Simulation summary

2H-AlN, Si incorporated on the N sublattice by r²SCAN → d_min(Si–Al), q = -1 2.18 Å, displacement of Si from the lattice site in charge state -1 0.01 Å
α-AlF₃ in R3̄c, Si incorporated on the F sublattice by DD-RSH-CAM → d_min(Si–Al), q = -3 2.26 Å, displacement of Si from the lattice site in charge state -3 1.14 Å
zincblende AlAs in F4̄3m, Si incorporated on the As sublattice by HSE → d_min(Si–Al), q = 0 2.42 Å, displacement of Si from the lattice site in charge state 0 0.06 Å
cubic AlSb, interstitial Si by HSE → d_min(Si–Al), q = 0 2.50 Å, d_min(Si–Al), q = -2 2.33 Å
CuAu-I GaAlAs₂, Si incorporated on the As sublattice, alloy with an ordered atomic arrangement by HSE → d_min(Si–Al), q = 0 2.41 Å, displacement of Si from the lattice site in charge state 0 0.04 Å